At the HSE06 hybrid DFT level, the (110) surface of RuCoCuAl in F-43m (4.1 Å film) shows a net magnetization of 0.76 Bohr magnetons per atom.
At the r2SCAN meta-GGA level, Co2Cu5(11-20) surface in #166 (d_slab = 5.0 Å) shows a net magnetization of 0.56 Bohr magnetons per atom.
At the DFT (PBEsol) level, GdCuIn in #189 shows a net magnetization of 2.40 Bohr magnetons per atom.
According to r2SCAN meta-GGA, Ti2NbVO8(100) surface in #44 (d_slab = 9.8 Å) has a net magnetization of 0.17 Bohr magnetons per atom.
At the DFT-LDA level, U2RuC2(001) surface in #139 (d_slab = 18.5 Å) shows a net magnetization of 0.14 Bohr magnetons per atom.
At the TASK level, the (010) surface of HNiOCl in R3m (9.7 Å film) shows a net magnetization of 0.50 Bohr magnetons per atom.
According to DFT (PBEsol), Fe3CoPtNi(110) surface in #99 (d_slab = 7.5 Å) has a net magnetization of 1.85 Bohr magnetons per atom.
At the DFT-LDA level, Pd4Ni2Pt3 in #42 shows a net magnetization of 0.32 Bohr magnetons per atom.
According to DFT (PBEsol), CrMn2Si(110) surface in #225 (d_slab = 9.8 Å) (remark: doubtful) has a net magnetization of 0.23 Bohr magnetons per atom.
According to DFT (PBEsol), CoCu2(11-20) surface in #187 (d_slab = 3.7 Å) has a net magnetization of 0.61 Bohr magnetons per atom.
At the HLE17 level, CsNdS2 in R-3m shows a net magnetization of 0.75 Bohr magnetons per atom.
According to r2SCAN meta-GGA, RuIrCo3(010) surface in #44 (d_slab = 3.5 Å) has a net magnetization of 1.38 Bohr magnetons per atom.
According to r2SCAN meta-GGA, CaVAs2O8(100) surface in #12 (d_slab = 8.0 Å) has a net magnetization of 0.08 Bohr magnetons per atom.
According to HSE06 hybrid DFT, PdFe4Ni2 in #2 has a net magnetization of 2.03 Bohr magnetons per atom.
According to DFT (PBEsol), Ir4Co5 in #139 has a net magnetization of 0.64 Bohr magnetons per atom.
At the r²SCAN+D3(BJ) level, corundum-type vanadium trioxide(11-20) surface (d_slab = 4.8 Å) shows a net magnetization of 0.80 Bohr magnetons per atom.